Calculated properties

formula & theory & remark & thermodynamic threshold (T = 0 K) [eV] \\
\hline
the gas-phase dissociative ionization e⁻ + TiCl3(O2CH) → TiCl3 + O2CH⁺ (rearranged) + 2 e⁻ & ωB97M-V//ωB97X-D3(BJ) & not checked against measurements & 11.26 \\
gas-phase dissociative electron attachment e⁻ + SiH3(NHtBu) → SiH2(NHtBu)⁻ + H & PBE0-D3(BJ)//ωB97X-D3(BJ) & not checked against measurements & 2.62 \\
gas-phase EI fragmentation VO$_{2}$F + e⁻ → [VO$_{2}$]⁺ + F + 2e⁻ & ωB97M-V//ωB97X-D3(BJ) & not checked against measurements & 14.29 \\
gas-phase EI fragmentation CoOCl$_{2}$ + e⁻ → [CoOCl]⁺ + Cl + 2e⁻ & ωB97M-V//ωB97X-D3(BJ) & not checked against measurements; a ground state's spin is unsure & 12.74 \\